| Compound | Symmetry | Theory | Formation energy [eV per atom] |
|---|---|---|---|
| Ti3InN | Pm-3m | GGA-PBEsol | -1.0 |